Formula  Symmetry  System  Method  Result  experimental value
orthorhombic BiScO<sub>4</sub>  Cmmm  temperature: 300  Boltzmann equation in r2SCAN  κ<sub>l</sub>,avg at T = 300 K (r²SCAN) 22.8 W/m·K  -
RbB3O5  C2/c  temperature: 300  Boltzmann equation in r2SCAN  κ<sub>l</sub>,avg at T = 300 K (r²SCAN) 2.99 W/m·K; r2SCAN BTE phonon thermal conductivity κ<sub>ph</sub> in the direction of poorest heat conduction at 300 K 1.49 W/m·K; lattice thermal conductivity anisotropy ratio κ<sub>max</sub>/κ<sub>min</sub> at 300 K (BTE, r2SCAN) 2.75; r2SCAN BTE mode-averaged phonon linewidth normalized by frequency at 300 K 2.0 %; off-diagonal fraction κ<sub>OD</sub>/κ<sub>L</sub> at 300 K (BTE, r2SCAN) 17 %  -
zinc-blende boron nitride  -  temperature: 300  Boltzmann equation in r2SCAN  κ<sub>l</sub>,avg at T = 300 K (r²SCAN) 850 W/m·K; r2SCAN BTE phonon thermal conductivity κ<sub>ph</sub> in the direction of poorest heat conduction at 300 K 850.32 W/m·K; lattice thermal conductivity anisotropy ratio κ<sub>max</sub>/κ<sub>min</sub> at 300 K (BTE, r2SCAN) 1.00; r2SCAN BTE mode-averaged phonon linewidth normalized by frequency at 300 K 0.0 %; off-diagonal fraction κ<sub>OD</sub>/κ<sub>L</sub> at 300 K (BTE, r2SCAN) 0.0 %  thermal conductivity = 748 W/(m K) (cubic, 300 K)
kesterite copper zinc silicon selenide  -  temperature: 300  Boltzmann equation in r2SCAN  κ<sub>l</sub>,avg at T = 300 K (r²SCAN) 5 W/m·K; r2SCAN BTE phonon thermal conductivity κ<sub>ph</sub> in the direction of poorest heat conduction at 300 K 4.98 W/m·K; lattice thermal conductivity anisotropy ratio κ<sub>max</sub>/κ<sub>min</sub> at 300 K (BTE, r2SCAN) 1.02; r2SCAN BTE mode-averaged phonon linewidth normalized by frequency at 300 K 2.3 %; off-diagonal fraction κ<sub>OD</sub>/κ<sub>L</sub> at 300 K (BTE, r2SCAN) 2 %  -
orthorhombic RhPS  Pca2<sub>1</sub>  temperature: 300  Boltzmann equation in r2SCAN  κ<sub>l</sub>,avg at T = 300 K (r²SCAN) 38.0 W/m·K  -
CuBe2BS4  I-42m  temperature: 300  Boltzmann equation in r2SCAN  κ<sub>l</sub>,avg at T = 300 K (r²SCAN) 21.9 W/m·K; r2SCAN BTE phonon thermal conductivity κ<sub>ph</sub> in the direction of poorest heat conduction at 300 K 21.42 W/m·K; lattice thermal conductivity anisotropy ratio κ<sub>max</sub>/κ<sub>min</sub> at 300 K (BTE, r2SCAN) 1.06; r2SCAN BTE mode-averaged phonon linewidth normalized by frequency at 300 K 0.8 %; off-diagonal fraction κ<sub>OD</sub>/κ<sub>L</sub> at 300 K (BTE, r2SCAN) 1 %  -